Simulation summary

Within rev-vdW-DF2//r²SCAN+rVV10, Rh(111) + 16.1 N/nm² (adsorbed on the bare surface) (0.75 nm² surface cell) (remark: a rebuilt layer, which a real surface needn't reach; r2SCAN+rVV10 missed its lab check on level shifts; r2SCAN+rVV10's magnetism here may be an artefact) is found to have a work function of 5.83 eV and a change in work function from the unmodified surface of 0.39 eV. Within PBEsol on rescaled r²SCAN geometries, a freestanding 0.42 nm thick membrane with (110) surface orientation, made of Al$_{3}$Zr (#139) (D0₂₃, 3 atomic layers, symmetric Al termination) (remark: this method missed its lab check on elements' work functions; partly reconstructed from the ideal cut) is found to have a work function of 4.35 eV. Within RPBE on rescaled r²SCAN geometries, a freestanding 0.46 nm thick membrane with (0001) surface orientation, made of Ti (#194) (2-layer slab) (remark: this method missed its lab check on elements' work functions) is found to have a work function of 3.93 eV. Within rev-vdW-DF2//r²SCAN+rVV10, (010)-oriented NiSi (Pnma axes, b shortest) with 14.2 oxygen atoms per square nanometer adsorbed on its previously bare surface (1.13 nm² surface cell) (remark: a rebuilt layer, which a real surface needn't reach; the starting surface has a lower form) is found to have a work function of 5.67 eV and a change in work function from the unmodified surface of 0.80 eV. A freestanding 3.09 nm thick membrane with (010) surface orientation, made of Si$_{2}$Ti (#70) (cell axes a, b, c in order of increasing length, atomic layers: 45, termination: Si on both faces, unrelaxed outermost Si–Ti interlayer spacing: 0.72 Å) was studied in PBEsol on rescaled r²SCAN geometries (remark: this method missed its lab check on elements' work functions), where its work function equals 4.52 eV. Within rev-vdW-DF2//r²SCAN+rVV10, H-covered ZrN(100) at a coverage of 28.6 H atoms/nm², starting from the clean surface (0.84 nm² surface cell) (remark: a rebuilt layer, which a real surface needn't reach) is found to have a work function of 3.79 eV and a change in work function from the unmodified surface of 1.07 eV. Within rev-vdW-DF2//r²SCAN+rVV10, initially bare Ru(10-10), after adsorbing 8.7 I per nm² (0.92 nm² cell) (remark: its electronic state is in doubt; r2SCAN+rVV10 missed its lab check on level shifts; r2SCAN+rVV10's magnetism here may be an artefact) is found to have a work function of 4.93 eV and a change in work function from the unmodified surface of -0.08 eV. A freestanding 0.91 nm thick membrane with (112) surface orientation, made of Al$_{3}$Ti (#139) (Al3Ti-type (D0₂₂), slab of 4 atomic layers) was studied in PBEsol on rescaled r²SCAN geometries (remark: this method missed its lab check on elements' work functions), where its work function equals 4.24 eV. Within RPBE//r²SCAN+rVV10, Nb(110) + 13.0 H/nm² (adsorbed on the bare surface) (0.92 nm² surface cell) (remark: r2SCAN+rVV10 missed its lab check on level shifts) is found to have a work function of 4.30 eV and a change in work function from the unmodified surface of -0.09 eV. Within RPBE on rescaled PBEsol geometries, a freestanding 0.79 nm thick membrane with (0001) surface orientation, made of Co (#194) (4 atomic planes, ordered array of 9.6 H adatoms per nm² on the upper surface) (remark: this method missed its lab check on elements' work functions) is found to have a work function (mean of the top and bottom faces) of 4.75 eV. originally bare NbN(100) in which 5.2 N per nm² were replaced by 3 F apiece (0.78 nm² surface cell) was studied in rev-vdW-DF2//r²SCAN+rVV10 (remark: a rebuilt layer, which a real surface needn't reach; the slab may be too thin), where its work function equals 6.05 eV and its change in work function from the unmodified surface equals 2.50 eV. A free-standing 0.68 nm thick (111) film of Pt (Fm-3m) (3 atomic layers, with 7.5 F atoms/nm² adsorbed in an ordered layer on the top face) was studied in GGA-PBEsol (remark: this method missed its lab check on elements' work functions), where its work function (mean of the top and bottom faces) equals 6.36 eV.